First-principles data

Within r2SCAN shifted to the HSE06 gap, Na2AgPbF8 (Cmmm, no. 65) is found to have a photon energy at which the direct absorption coefficient reaches 1 μm⁻¹ of 3.05 eV, a computed E_onset − E_g of 0.03 eV, a photon energy at which the direct absorption coefficient reaches 10 μm⁻¹ of 3.05 eV, a direct absorption coefficient at 589 nm of 0.00 per μm and a η_max of an ideal 0.5 μm thick solar cell (direct transitions only) of 1.2 %.

RbK2YF6 (P21/c) was studied in r2SCAN shifted to the HSE06 gap, where its photon energy at which the direct absorption coefficient reaches 1 μm⁻¹ equals 8.65 eV, its computed E_onset − E_g equals 0.18 eV, its photon energy at which the direct absorption coefficient reaches 10 μm⁻¹ equals 9.46 eV, its direct absorption coefficient at 589 nm equals 0.00 per μm and its η_max of an ideal 0.5 μm thick solar cell (direct transitions only) equals 0.0 %.

KNa2NpCl6 (R3) was studied in r2SCAN+rVV10 shifted to the HSE06 gap, where its photon energy at which the direct absorption coefficient reaches 1 μm⁻¹ equals 5.17 eV, its computed E_onset − E_g equals 1.32 eV, its photon energy at which the direct absorption coefficient reaches 10 μm⁻¹ equals 5.29 eV, its direct absorption coefficient at 589 nm equals 0.00 per μm and its η_max of an ideal 0.5 μm thick solar cell (direct transitions only) equals 0.0 %.

Ba2MgB2S6 (C2/m, no. 12) was studied in r2SCAN shifted to the HSE06 gap, where its photon energy at which the direct absorption coefficient reaches 1 μm⁻¹ equals 3.56 eV, its computed E_onset − E_g equals 0.83 eV, its photon energy at which the direct absorption coefficient reaches 10 μm⁻¹ equals 4.02 eV, its direct absorption coefficient at 589 nm equals 0.00 per μm and its η_max of an ideal 0.5 μm thick solar cell (direct transitions only) equals 1.8 %.

C10H11NO4S (P-1, no. 2) was studied in r2SCAN+rVV10 shifted to the HSE06 gap, where its photon energy at which the direct absorption coefficient reaches 1 μm⁻¹ equals 3.37 eV, its computed E_onset − E_g equals 0.28 eV, its photon energy at which the direct absorption coefficient reaches 10 μm⁻¹ equals 4.03 eV, its direct absorption coefficient at 589 nm equals 0.00 per μm and its η_max of an ideal 0.5 μm thick solar cell (direct transitions only) equals 1.4 %.

Zn2(O2)F4 (C2/m, no. 12) was studied in r2SCAN+rVV10 shifted to the HSE06 gap, where its photon energy at which the direct absorption coefficient reaches 1 μm⁻¹ equals 4.80 eV, its computed E_onset − E_g equals 0.19 eV, its photon energy at which the direct absorption coefficient reaches 10 μm⁻¹ equals 5.13 eV, its direct absorption coefficient at 589 nm equals 0.00 per μm and its η_max of an ideal 0.5 μm thick solar cell (direct transitions only) equals 0.0 %.

Within r2SCAN+rVV10 shifted to the HSE06 gap, Rb2(OH)I (P21/m, no. 11) is found to have a photon energy at which the direct absorption coefficient reaches 1 μm⁻¹ of 4.70 eV, a computed E_onset − E_g of 0.11 eV, a photon energy at which the direct absorption coefficient reaches 10 μm⁻¹ of 5.94 eV, a direct absorption coefficient at 589 nm of 0.00 per μm and a η_max of an ideal 0.5 μm thick solar cell (direct transitions only) of 0.0 %.

Within r2SCAN shifted to the HSE06 gap, K3DyHo2O6 (C2/m, no. 12) (remark: 4f levels left out) is found to have a photon energy at which the direct absorption coefficient reaches 1 μm⁻¹ of 5.76 eV, a computed E_onset − E_g of 0.19 eV, a photon energy at which the direct absorption coefficient reaches 10 μm⁻¹ of 5.89 eV, a direct absorption coefficient at 589 nm of 0.00 per μm and a η_max of an ideal 0.5 μm thick solar cell (direct transitions only) of 0.0 %.

Within r2SCAN+U shifted to the HSE06 gap, Ba3Fe2ZrO8 (P-3m1, no. 164) is found to have a photon energy at which the direct absorption coefficient reaches 1 μm⁻¹ of 4.22 eV, a computed E_onset − E_g of 0.12 eV, a photon energy at which the direct absorption coefficient reaches 10 μm⁻¹ of 4.78 eV, a direct absorption coefficient at 589 nm of 0.00 per μm and a η_max of an ideal 0.5 μm thick solar cell (direct transitions only) of 0.0 %.

AlCl5 (Cm, no. 8) was studied in r2SCAN+rVV10 shifted to the HSE06 gap, where its photon energy at which the direct absorption coefficient reaches 1 μm⁻¹ equals 4.46 eV, its computed E_onset − E_g equals 1.18 eV, its photon energy at which the direct absorption coefficient reaches 10 μm⁻¹ equals 5.46 eV, its direct absorption coefficient at 589 nm equals 0.00 per μm and its η_max of an ideal 0.5 μm thick solar cell (direct transitions only) equals 0.2 %.

PbC2O4·2H2O (Pnma, no. 62) was studied in r2SCAN+rVV10 shifted to the HSE06 gap, where its photon energy at which the direct absorption coefficient reaches 1 μm⁻¹ equals 4.46 eV, its computed E_onset − E_g equals 0.14 eV, its photon energy at which the direct absorption coefficient reaches 10 μm⁻¹ equals 5.88 eV, its direct absorption coefficient at 589 nm equals 0.00 per μm and its η_max of an ideal 0.5 μm thick solar cell (direct transitions only) equals 0.0 %.

Within r2SCAN+U+rVV10 shifted to the HSE06 gap, K2MnGeBr6 (R-3, no. 148) is found to have a photon energy at which the direct absorption coefficient reaches 1 μm⁻¹ of 3.41 eV, a computed E_onset − E_g of 0.25 eV, a photon energy at which the direct absorption coefficient reaches 10 μm⁻¹ of 3.74 eV, a direct absorption coefficient at 589 nm of 0.00 per μm and a η_max of an ideal 0.5 μm thick solar cell (direct transitions only) of 1.6 %.

Within r2SCAN+rVV10 shifted to the HSE06 gap, NbP2NCl12 (C2/c, no. 15) is found to have a photon energy at which the direct absorption coefficient reaches 1 μm⁻¹ of 3.69 eV, a computed E_onset − E_g of 0.11 eV, a photon energy at which the direct absorption coefficient reaches 10 μm⁻¹ of 3.97 eV, a direct absorption coefficient at 589 nm of 0.00 per μm and a η_max of an ideal 0.5 μm thick solar cell (direct transitions only) of 0.6 %.

Within r2SCAN+rVV10 shifted to the HSE06 gap, InPuSn2Cl8 (P-1) is found to have a photon energy at which the direct absorption coefficient reaches 1 μm⁻¹ of 3.22 eV, a computed E_onset − E_g of 0.39 eV, a photon energy at which the direct absorption coefficient reaches 10 μm⁻¹ of 5.10 eV, a direct absorption coefficient at 589 nm of 0.00 per μm and a η_max of an ideal 0.5 μm thick solar cell (direct transitions only) of 1.6 %.

RbTl2Ni2F7 (I4/mmm, no. 139) was studied in r2SCAN+U shifted to the HSE06 gap, where its photon energy at which the direct absorption coefficient reaches 1 μm⁻¹ equals 4.95 eV, its computed E_onset − E_g equals 0.00 eV, its photon energy at which the direct absorption coefficient reaches 10 μm⁻¹ equals 5.13 eV, its direct absorption coefficient at 589 nm equals 0.00 per μm and its η_max of an ideal 0.5 μm thick solar cell (direct transitions only) equals 0.0 %.

LiMg4Os2H13 (P63/mmc, no. 194) was studied in r2SCAN shifted to the HSE06 gap, where its photon energy at which the direct absorption coefficient reaches 1 μm⁻¹ equals 4.87 eV, its computed E_onset − E_g equals 0.28 eV, its photon energy at which the direct absorption coefficient reaches 10 μm⁻¹ equals 5.46 eV, its direct absorption coefficient at 589 nm equals 0.00 per μm and its η_max of an ideal 0.5 μm thick solar cell (direct transitions only) equals 0.0 %.

Ga(NO2)(NO3)4 (C2, no. 5) was studied in r2SCAN+rVV10 shifted to the HSE06 gap, where its photon energy at which the direct absorption coefficient reaches 1 μm⁻¹ equals 3.72 eV, its computed E_onset − E_g equals 0.00 eV, its photon energy at which the direct absorption coefficient reaches 10 μm⁻¹ equals 3.84 eV, its direct absorption coefficient at 589 nm equals 0.00 per μm and its η_max of an ideal 0.5 μm thick solar cell (direct transitions only) equals 0.5 %.

Within r2SCAN shifted to the HSE06 gap, BaTaF7 (P21/m, no. 11) is found to have a photon energy at which the direct absorption coefficient reaches 1 μm⁻¹ of 8.09 eV, a computed E_onset − E_g of 0.13 eV, a photon energy at which the direct absorption coefficient reaches 10 μm⁻¹ of 8.57 eV, a direct absorption coefficient at 589 nm of 0.00 per μm and a η_max of an ideal 0.5 μm thick solar cell (direct transitions only) of 0.0 %.

C18H17NO3S (P-1, no. 2) was studied in r2SCAN+rVV10 shifted to the HSE06 gap, where its photon energy at which the direct absorption coefficient reaches 1 μm⁻¹ equals 3.03 eV, its computed E_onset − E_g equals 0.06 eV, its photon energy at which the direct absorption coefficient reaches 10 μm⁻¹ equals 3.07 eV, its direct absorption coefficient at 589 nm equals 0.00 per μm and its η_max of an ideal 0.5 μm thick solar cell (direct transitions only) equals 4.2 %.

CsK2AlF6 (P21/c) was studied in r2SCAN shifted to the HSE06 gap, where its photon energy at which the direct absorption coefficient reaches 1 μm⁻¹ equals 8.79 eV, its computed E_onset − E_g equals 0.45 eV, its photon energy at which the direct absorption coefficient reaches 10 μm⁻¹ equals 9.68 eV, its direct absorption coefficient at 589 nm equals 0.00 per μm and its η_max of an ideal 0.5 μm thick solar cell (direct transitions only) equals 0.0 %.

Cs2(SH)Cl (P4/nmm, no. 129) was studied in r2SCAN+rVV10 shifted to the HSE06 gap, where its photon energy at which the direct absorption coefficient reaches 1 μm⁻¹ equals 5.50 eV, its computed E_onset − E_g equals 0.50 eV, its photon energy at which the direct absorption coefficient reaches 10 μm⁻¹ equals 6.11 eV, its direct absorption coefficient at 589 nm equals 0.00 per μm and its η_max of an ideal 0.5 μm thick solar cell (direct transitions only) equals 0.0 %.

Fr2NbOF5 (I4mm, no. 107) was studied in r2SCAN shifted to the HSE06 gap, where its photon energy at which the direct absorption coefficient reaches 1 μm⁻¹ equals 6.39 eV, its computed E_onset − E_g equals 0.09 eV, its photon energy at which the direct absorption coefficient reaches 10 μm⁻¹ equals 7.31 eV, its direct absorption coefficient at 589 nm equals 0.00 per μm and its η_max of an ideal 0.5 μm thick solar cell (direct transitions only) equals 0.0 %.

Within r2SCAN+rVV10 shifted to the HSE06 gap, C5H7N3S (P21/c, no. 14) is found to have a photon energy at which the direct absorption coefficient reaches 1 μm⁻¹ of 4.95 eV, a computed E_onset − E_g of 0.01 eV, a photon energy at which the direct absorption coefficient reaches 10 μm⁻¹ of 5.03 eV, a direct absorption coefficient at 589 nm of 0.00 per μm and a η_max of an ideal 0.5 μm thick solar cell (direct transitions only) of 0.0 %.

Within r2SCAN+rVV10 shifted to the HSE06 gap, KInBr3 (P-3, no. 147) is found to have a photon energy at which the direct absorption coefficient reaches 1 μm⁻¹ of 3.39 eV, a computed E_onset − E_g of 0.06 eV, a photon energy at which the direct absorption coefficient reaches 10 μm⁻¹ of 3.77 eV, a direct absorption coefficient at 589 nm of 0.00 per μm and a η_max of an ideal 0.5 μm thick solar cell (direct transitions only) of 1.7 %.

Na2MgNiF6 (P21/c, no. 14) was studied in r2SCAN+U shifted to the HSE06 gap, where its photon energy at which the direct absorption coefficient reaches 1 μm⁻¹ equals 7.02 eV, its computed E_onset − E_g equals 0.42 eV, its photon energy at which the direct absorption coefficient reaches 10 μm⁻¹ equals 8.28 eV, its direct absorption coefficient at 589 nm equals 0.00 per μm and its η_max of an ideal 0.5 μm thick solar cell (direct transitions only) equals 0.0 %.

Rb2ReF7 (C2/c, no. 15) was studied in r2SCAN shifted to the HSE06 gap, where its photon energy at which the direct absorption coefficient reaches 1 μm⁻¹ equals 6.97 eV, its computed E_onset − E_g equals 3.32 eV, its photon energy at which the direct absorption coefficient reaches 10 μm⁻¹ equals 7.33 eV, its direct absorption coefficient at 589 nm equals 0.00 per μm and its η_max of an ideal 0.5 μm thick solar cell (direct transitions only) equals 0.2 %.

Within r2SCAN+rVV10 shifted to the HSE06 gap, Eu(NH3)2Br2 (C2/m, no. 12) is found to have a photon energy at which the direct absorption coefficient reaches 1 μm⁻¹ of 3.33 eV, a computed E_onset − E_g of 0.54 eV, a photon energy at which the direct absorption coefficient reaches 10 μm⁻¹ of 4.27 eV, a direct absorption coefficient at 589 nm of 0.00 per μm and a η_max of an ideal 0.5 μm thick solar cell (direct transitions only) of 2.9 %.

CsAgSe (Cmcm) was studied in r2SCAN+rVV10 shifted to the HSE06 gap, where its photon energy at which the direct absorption coefficient reaches 1 μm⁻¹ equals 2.87 eV, its computed E_onset − E_g equals 0.10 eV, its photon energy at which the direct absorption coefficient reaches 10 μm⁻¹ equals 3.18 eV, its direct absorption coefficient at 589 nm equals 0.00 per μm and its η_max of an ideal 0.5 μm thick solar cell (direct transitions only) equals 6.2 %.

BaWO4 (Cmcm, no. 63) was studied in r2SCAN shifted to the HSE06 gap, where its photon energy at which the direct absorption coefficient reaches 1 μm⁻¹ equals 4.14 eV, its computed E_onset − E_g equals 0.66 eV, its photon energy at which the direct absorption coefficient reaches 10 μm⁻¹ equals 4.44 eV, its direct absorption coefficient at 589 nm equals 0.00 per μm and its η_max of an ideal 0.5 μm thick solar cell (direct transitions only) equals 0.0 %.

Within r2SCAN+rVV10 shifted to the HSE06 gap, K2Ca3Cl8 (C2/m, no. 12) is found to have a photon energy at which the direct absorption coefficient reaches 1 μm⁻¹ of 7.01 eV, a computed E_onset − E_g of 0.16 eV, a photon energy at which the direct absorption coefficient reaches 10 μm⁻¹ of 7.48 eV, a direct absorption coefficient at 589 nm of 0.00 per μm and a η_max of an ideal 0.5 μm thick solar cell (direct transitions only) of 0.0 %.

YSc2IO8 (Cmmm, no. 65) was studied in r2SCAN shifted to the HSE06 gap, where its photon energy at which the direct absorption coefficient reaches 1 μm⁻¹ equals 3.77 eV, its computed E_onset − E_g equals 0.48 eV, its photon energy at which the direct absorption coefficient reaches 10 μm⁻¹ equals 4.97 eV, its direct absorption coefficient at 589 nm equals 0.00 per μm and its η_max of an ideal 0.5 μm thick solar cell (direct transitions only) equals 0.7 %.

Within r2SCAN+U shifted to the HSE06 gap, GaAlCr2O6 (R3, no. 146) is found to have a photon energy at which the direct absorption coefficient reaches 1 μm⁻¹ of 4.73 eV, a computed E_onset − E_g of 0.12 eV, a photon energy at which the direct absorption coefficient reaches 10 μm⁻¹ of 5.03 eV, a direct absorption coefficient at 589 nm of 0.00 per μm and a η_max of an ideal 0.5 μm thick solar cell (direct transitions only) of 0.0 %.